{"compound": "Hf2TiGeO8", "space_group": "P2", "method": "optB88-vdW", "energy of mixing from HfTiO4 and HfGeO4 in the P2/c structure [meV/atom]": -2.248}